First-principles data

Q: What does DFT (r2SCAN) give for SnGeSi$_{2}$O$_{8}$ in Imm2?
A: The formation energy is -2.29 eV/atom.

Q: What does PBE+D3(BJ) give for ordered In$_{0.5}$Ga$_{0.5}$Se in P3m1?
A: The formation energy is -0.49 eV/atom.

Q: What does DFT (PBE) give for BeFeNiSi in F-43m (remark: doubtful: it includes the strain energy of another functional's geometry)?
A: The formation energy is -0.45 eV/atom.

Task: estimate the DFT (PBE) result for LiC$_{6}$ in P6/mmm.
Answer: formation energy -0.13 eV/atom

Task: estimate the DFT-LDA result for Pb$_{2}$Si$_{3}$C$_{5}$ in C2 (remark: doubtful: it includes the strain energy of another functional's geometry).
Answer: formation energy 0.50 eV/atom

Task: estimate the SevenNet-0 (machine-learned potential) result for MnFeGaAs in P2$_{1}$.
Answer: formation energy -0.14 eV/atom

Task: estimate the SevenNet-l3i5+D3(BJ) (machine-learned potential) result for PbCaZr2O6 in I-42m.
Answer: formation energy -2.87 eV/atom

Task: estimate the DFT (r2SCAN) result for ScAl$_{3}$O$_{6}$ in R3 (remark: doubtful: it includes the strain energy of another functional's geometry).
Answer: formation energy -3.45 eV/atom

Q: What does MACE-MPA-0 (machine-learned potential) give for Cr$_{4}$FeRu$_{3}$N$_{2}$ in I4/mmm?
A: The formation energy is -0.11 eV/atom.

Q: What does DFT (PBE) give for TiMo$_{3}$N$_{4}$ in P$\bar{3}$m1?
A: The formation energy is -0.74 eV/atom.

Q: What does rev-vdW-DF2 give for NiGa$_{2}$S$_{4}$ (nickel gallium sulfide) in P$\bar{3}$m1?
A: The formation energy is -0.64 eV/atom.

Task: estimate the DFT (PBE) result for LiAgF$_{2}$ in Pmn2$_{1}$.
Answer: formation energy -1.94 eV/atom

Task: estimate the r2SCAN+D3(BJ) result for SrCaSbI in P4/mmm.
Answer: formation energy -1.54 eV/atom

Task: estimate the DFT (PBEsol) result for Na$_{2}$O$_{6}$IBr in P2$_{1}$ (remark: doubtful).
Answer: formation energy -0.88 eV/atom

Task: estimate the DFT (r2SCAN) result for RuV$_{2}$WO$_{10}$ in Pmn2$_{1}$.
Answer: formation energy -1.95 eV/atom

Q: What does DFT (PBE) give for NiW in P4/mmm (remark: doubtful: it includes the strain energy of another functional's geometry)?
A: The formation energy is 0.08 eV/atom.

Task: estimate the PBE+D3(BJ) result for AlPO$_{4}$ (aluminum phosphate) in P2$_{1}$ (remark: doubtful: it includes the strain energy of another functional's geometry).
Answer: formation energy -2.61 eV/atom
In the lab, AlPO4 (phase not stated) shows a formation enthalpy of -1733.8 kJ/mol (single crystal, 298 K).

Q: What does DFT (PBEsol) give for WTiO4 in Pmma?
A: The formation energy is -2.47 eV/atom.

Q: What does PET-MAD-S 1.6 (machine-learned potential) give for Y2ScIn3N6 in Pm?
A: The formation energy is -0.98 eV/atom.

Task: estimate the MACE-MPA-0 (machine-learned potential) result for Ta$_{2}$Nb$_{2}$C$_{3}$ in R3m.
Answer: formation energy -0.56 eV/atom

Q: What does DFT (PBE) give for Al4Sb3As in P-43m?
A: The formation energy is -0.23 eV/atom.

Task: estimate the DFT (PBEsol) result for KI in Fm-3m.
Answer: formation energy -1.64 eV/atom
When it is measured, the formation enthalpy is -327.9 kJ/mol (298 K).

Task: estimate the rev-vdW-DF2 result for W$_{2}$MoS$_{4}$Se$_{2}$ in Cm.
Answer: formation energy -0.86 eV/atom

Task: estimate the DFT (PBE) result for MgHf2O5 in Cmcm.
Answer: formation energy -3.32 eV/atom

Q: What does DFT (PBE) give for In$_{3}$GaN$_{2}$As$_{2}$ in Cmm2?
A: The formation energy is 0.08 eV/atom.

Task: estimate the PBEsol+D3(BJ) result for ordered In$_{0.5}$Ga$_{0.5}$P in Pmc2$_{1}$ (remark: doubtful: it includes the strain energy of another functional's geometry).
Answer: formation energy -0.22 eV/atom

Q: What does PET-OMat-S (machine-learned potential) give for In$_{2}$Bi in P6$_{3}$/mmc?
A: The formation energy is -0.02 eV/atom.

Task: estimate the MACE-MPA-0 (machine-learned potential) result for La$_{2}$Rh$_{2}$Cd in P4/mbm.
Answer: formation energy -0.68 eV/atom

Task: estimate the DFT (PBEsol) result for RbAuCl$_{3}$ in C2/m.
Answer: formation energy -1.06 eV/atom

Q: What does DFT (PBE) give for HfZr in P-6m2 (remark: doubtful: it includes the strain energy of another functional's geometry)?
A: The formation energy is 0.01 eV/atom.

Q: What does DFT (PBE) give for HfWIr2O8 in Pmmm (remark: doubtful: it includes the strain energy of another functional's geometry)?
A: The formation energy is -1.65 eV/atom.

Task: estimate the PET-MAD-S 1.6 (machine-learned potential) result for a sheet of TaMo2S5Se in Cm (1 layer) (remark: doubtful: it includes the strain energy of another functional's geometry).
Answer: formation energy -1.03 eV/atom